Computed values

| Compound | Symmetry | Case | Theory | Remark | Result |
|---|---|---|---|---|---|
| intermetallic SrMgScCd | - | (110)-oriented slab, roughly 8 angstroms thick | GGA-PBE | - | work function 3.12 eV |
| iridium zinc silicide (Ir2ZnSi2) | P-3m1, trigonal | - | rev-vdW-DF2 | - | electronic DOS in a window of about ±0.2 eV centered on the Fermi energy 0.317 states/eV per atom |
| cadmium selenide | - | (10-10)-oriented slab, roughly 11 angstroms thick | GGA-PBEsol | - | calculated smallest direct gap 1.167 eV |
| indium gallium nitride (InGa2N3) | Cm, monoclinic | lead-for-indium substitution (site 1 of 2), on 1 of 4 sublattice sites | PBE+D3(BJ) | doubtful: it includes the strain energy of another functional's geometry | substitution energy 2.31 eV |